First-principles data

| crystal | space group | measured | theory | result |
|---|---|---|---|---|
| ScIr2Si2 | Pbcm | - | DFT (r2SCAN) | volume 14.9 Å³/atom |
| FeB | Pm-3m | FeB (orthorhombic, Pnma): formation enthalpy -71.2 kJ/mol | DFT (PBE) | formation enthalpy -0.10 eV per atom |
| selenium oxydibromide | Cm | - | hybrid DFT (HSE06) | calculated direct band gap 3.17 eV |
| AcPaO4 | I41/amd | - | DFT (r2SCAN) | formation enthalpy -3.90 eV per atom |
| MgNi2Cl6 | Fdd2 | - | DFT (PBE) | volume 21.5 Å³/atom |
| RbBaTaO4 | P21/m | - | hybrid DFT (HSE06) | magnetic moment per atom 0.00 μB/atom |
| Ba2AlSbO6 | Fm-3m | - | DD-r²SCANH with spin-orbit coupling | calculated E_g 4.64 eV |
| K3AlV2O8 | P-3m1 | - | hybrid DFT (HSE06) | calculated direct band gap 4.95 eV |
| VAsO4 | I41md | - | hybrid DFT (HSE06) | calculated E_g 1.48 eV |
| CdAu2O2 | I41/amd | - | r²SCAN+rVV10 | magnetic moment per atom 0.00 μB/atom |
| TlMoCl6 | Cm | - | hybrid DFT (HSE06) | formation enthalpy -0.96 eV per atom |
| InHfTaO6 | P21 | - | DFT (PBE) | formation enthalpy -2.66 eV per atom |